## Ag$_{2}$Al$_{2}$STe$_{3}$ (C2)
DFT-r2SCAN results
ΔE$_{f}$: -0.54 eV atom⁻¹

## KAuSe$_{2}$ (P4/mbm)
optB88-vdW results
ΔE$_{f}$: -0.62 eV atom⁻¹

## V4GaSiN2 (P-6m2)
DFT-r2SCAN results
ΔE$_{f}$: -0.85 eV atom⁻¹

## CaTaVO$_{6}$ (Cm)
DFT-r2SCAN results
ΔE$_{f}$: -3.04 eV atom⁻¹

## IrPtAl$_{2}$ (Cmme)
r2SCAN+D3(BJ) results
ΔE$_{f}$: -0.92 eV atom⁻¹

## HgZnS2 (Pmc21)
PET-OMat-S (machine-learned potential) results
ΔE$_{f}$: -0.46 eV atom⁻¹

## Hf$_{3}$Zr$_{3}$Rh$_{4}$Cu$_{2}$ (I4/mmm)
OFR2 results
ΔE$_{f}$: -0.58 eV atom⁻¹

## AgCuCdSnSe$_{3}$S (P1)
PET-OMat-S (machine-learned potential) results
ΔE$_{f}$: -0.36 eV atom⁻¹

## ScTiNi$_{4}$Al$_{2}$ (P4/mmm)
DFT-r2SCAN results
ΔE$_{f}$: -0.65 eV atom⁻¹

## Li2PdF3Br (Amm2)
DFT-PBEsol results
ΔE$_{f}$: -1.79 eV atom⁻¹

## CdHg2STe2 (C222)
rSCAN results
remark: doubtful: it includes the strain energy of another functional's geometry
ΔE$_{f}$: -0.21 eV atom⁻¹

## LaAlB$_{2}$O$_{6}$ (R$\bar{3}$)
DFT-PBEsol results
ΔE$_{f}$: -2.96 eV atom⁻¹

## FrCs$_{5}$H$_{2}$F$_{4}$ (C2/m)
DFT-PBEsol results
ΔE$_{f}$: -1.82 eV atom⁻¹

## InAgSSe (R-3m)
DFT-r2SCAN results
ΔE$_{f}$: -0.45 eV atom⁻¹

## Y2ZnPd3 (R-3m)
DFT-PBEsol results
ΔE$_{f}$: -0.78 eV atom⁻¹

## LiNO2 (Imm2)
DFT-r2SCAN results
ΔE$_{f}$: -0.97 eV atom⁻¹
observed: LiNO2 (phase not stated): formation enthalpy -89 kcal/mol, or -0.965 eV/atom (298 K)

## Rb$_{2}$SiF$_{2}$Cl$_{4}$ (C2/m)
WC results
ΔE$_{f}$: -2.26 eV atom⁻¹

## HgZn3STe3 (P3m1)
DFT-r2SCAN results
ΔE$_{f}$: -0.49 eV atom⁻¹

## Ta$_{3}$WAs$_{4}$ (C2)
DFT-PBEsol results
ΔE$_{f}$: -0.44 eV atom⁻¹

## GaAlP$_{2}$ (P2$_{1}$/m)
DFT-HSE06 results
remark: doubtful: it includes the strain energy of another functional's geometry
ΔE$_{f}$: -0.40 eV atom⁻¹

## Ti$_{3}$Nb$_{2}$AlRu$_{6}$ (C2/m)
revTPSS results
remark: doubtful: it includes the strain energy of another functional's geometry
ΔE$_{f}$: -0.63 eV atom⁻¹

## BeCu$_{2}$Cl$_{4}$ (I$\bar{4}$2m)
DFT-PBEsol results
ΔE$_{f}$: -0.88 eV atom⁻¹

## LaCoNiGa$_{5}$ (Imm2)
DFT-HSE06 results
ΔE$_{f}$: -0.48 eV atom⁻¹

## Pt3TeS2Se3 (Cm)
DFT-r2SCAN results
remark: doubtful: it includes the strain energy of another functional's geometry
ΔE$_{f}$: -0.43 eV atom⁻¹

## RbBaSb (F$\bar{4}$3m)
DFT-HSE06 results
remark: doubtful: it includes the strain energy of another functional's geometry
ΔE$_{f}$: -0.84 eV atom⁻¹

## Ga$_{6}$P$_{2}$As$_{3}$Sb (Pmm2)
DFT-r2SCAN results
ΔE$_{f}$: -0.42 eV atom⁻¹

## CsAuTe (Cmcm)
DFT-PBEsol results
ΔE$_{f}$: -0.62 eV atom⁻¹

## Zr$_{2}$IrNi$_{3}$ (R$\bar{3}$m)
SevenNet-0 (machine-learned potential) results
ΔE$_{f}$: -0.53 eV atom⁻¹

## RbTlSn$_{2}$Cl$_{6}$ (R3)
DFT-PBEsol results
ΔE$_{f}$: -1.25 eV atom⁻¹

## ZrHf$_{2}$S$_{2}$Se$_{4}$ (C2)
BEEF-vdW results
ΔE$_{f}$: -1.43 eV atom⁻¹

## Ba$_{2}$Zn$_{3}$Ag (R$\bar{3}$m)
N12 results
ΔE$_{f}$: -0.06 eV atom⁻¹

## Na$_{4}$Ta$_{3}$NbO$_{12}$ (Im$\bar{3}$m)
vdW-DF2 results
ΔE$_{f}$: -2.97 eV atom⁻¹